α-Al$_{2}$O$_{3}$, defect pair of nitrogen substituting for oxygen and calcium substituting for aluminum ($\mathrm{N_{O}}$–$\mathrm{Ca_{Al}}$), in the q = 0 charge state by DFT (r2SCAN) => mean Bader charge on 2 O atoms at 2.8 Å from the defect centre -1.62 e, atoms-in-molecules (AIM) charge of one oxygen atom 2.9 Å from the defect's center -1.67 e, atoms-in-molecules (AIM) charge of one oxygen atom 3.2 Å from the defect's center -1.67 e, mean Bader charge on 2 O atoms at 3.4 Å from the defect centre -1.65 e, atoms-in-molecules (AIM) charge of one aluminum atom 3.6 Å from the defect's center 2.51 e, atoms-in-molecules (AIM) charge of one oxygen atom 4.1 Å from the defect's center -1.68 e
2H-stacked MoS$_{2}$ (P63/mmc) in which oxygen substitutes for 1% of the sulfur atoms (impurity density 3.7×10²⁰ cm⁻³), layered crystal in bulk form, ordered neutral dopants, lattice vectors from the r2SCAN+rVV10-relaxed undoped crystal by r2SCAN+rVV10 (remark: not checked against measurements) => mean stress-free linear lattice strain -0.077 %, fractional change in the c lattice constant if the supercell were relaxed 0.043 %, strain ⊥ c expected on cell optimisation -0.137 %, relative change in lattice parameter per unit dopant concentration -2.09 Å³, theoretical change in E$_{g}$ due only to the lattice strain from the dopants 0.005 eV